According to DFT-r2SCAN, ordered Ge$_{0.75}$Si$_{1.25}$C [Pm] (under biaxial strain of +1.2% in the (100) plane) has an electronic DOS in a window of about ±0.4 eV centered on the Fermi energy of 0.154 states/eV per atom and an average of the two in-plane principal stresses (tension taken as positive) of 2.422 GPa.

According to PBE+D3(BJ), W2MoReSe8 [P3m1] (-2.25% biaxial strain in the (10-10) plane, other dimensions held) has an electronic DOS in a window of about ±0.4 eV centered on the Fermi energy of 0.245 states/eV per atom, a maximum spin magnetic moment on a single atom of 0.000 μB, a strain energy of 9.954 meV atom⁻¹ and an average of the two in-plane principal stresses (tension taken as positive) of -3.725 GPa.

At the optB88-vdW level, Mo2 Te8 Ti1 W1 [Pmm2] (ε_[100] = +0.75%, uniaxial) shows an electronic DOS in a window of about ±0.4 eV centered on the Fermi energy of 0.422 states/eV per atom.

According to BLYP, RuCoNi2Si8 [P4/mmm] has an electronic DOS in a window of about ±0.4 eV centered on the Fermi energy of 0.322 states/eV per atom.

According to DFT-PBE, Fe2 Mn1 Pd7 Pt2 [Pmm2] has an electronic DOS in a window of about ±0.4 eV centered on the Fermi energy of 0.902 states/eV per atom, a spin polarisation of the electronic states near the Fermi level of -26.10 % and a maximum spin magnetic moment on a single atom of 3.864 μB.

At the PBE+D3(BJ) level, Re2 S7 Se1 Sn2 [P3m1] shows an electronic DOS in a window of about ±0.4 eV centered on the Fermi energy of 0.350 states/eV per atom.

At the DFT-r2SCAN level, In2 O3 S3 V2 [C2] (non-spin-polarized) shows an electronic DOS in a window of about ±0.4 eV centered on the Fermi energy of 0.556 states/eV per atom.

According to DFT-PBE, Ba10InAl10Bi [Pmm2] (+2.4% biaxial strain in the (001) plane) has an electronic DOS in a window of about ±0.4 eV centered on the Fermi energy of 0.534 states/eV per atom.

According to DFT-PBE, As6 Sb1 Sn5 [Cm] (under biaxial strain of +1% in the (100) plane) has an electronic DOS in a window of about ±0.4 eV centered on the Fermi energy of 0.397 states/eV per atom, a strain energy of 1.014 meV atom⁻¹ and an average of the two in-plane principal stresses (tension taken as positive) of 0.589 GPa.

At the DFT-PBE level, Fe1 Mn1 Na1 O4 [Imma] (+1.5% strain along [001], no Poisson relaxation) shows an electronic DOS in a window of about ±0.4 eV centered on the Fermi energy of 0.351 states/eV per atom, a spin polarisation of the electronic states near the Fermi level of -10.33 %, a maximum spin magnetic moment on a single atom of 3.834 μB, a strain energy of 1.095 meV atom⁻¹ and a σ (uniaxial, tension positive) of 2.364 GPa.

According to DFT-r2SCAN, ordered Hf$_{0.875}$Zr$_{0.125}$C [C2/m] has an electronic DOS in a window of about ±0.4 eV centered on the Fermi energy of 0.121 states/eV per atom.

At the LDA (VWN) level, HfTi4Se10 [P-3m1] (+1.5% biaxial strain in the (0001) plane) shows an electronic DOS in a window of about ±0.4 eV centered on the Fermi energy of 0.313 states/eV per atom.

According to DFT-PBEsol, Co3 Ge1 Ni5 Si3 [Pm] has an electronic DOS in a window of about ±0.4 eV centered on the Fermi energy of 0.628 states/eV per atom.

At the DFT (LDA) level, Mo1 Se8 Ta2 W1 [P3m1] (ε_[11$\bar{2}$0] = +0.75%, uniaxial) shows an electronic DOS in a window of about ±0.4 eV centered on the Fermi energy of 0.358 states/eV per atom.

According to DFT-r2SCAN, Ni1 Si8 Ti7 [Pm] (under biaxial strain of +1.2% in the (001) plane) has an electronic DOS in a window of about ±0.4 eV centered on the Fermi energy of 0.573 states/eV per atom, a strain energy of 3.108 meV atom⁻¹ and an average of the two in-plane principal stresses (tension taken as positive) of 2.602 GPa.

At the DFT-PBE level, Al1 C1 Cr1 Ti1 [P3m1] (under 6 GPa pressure) shows an electronic DOS in a window of about ±0.4 eV centered on the Fermi energy of 0.600 states/eV per atom.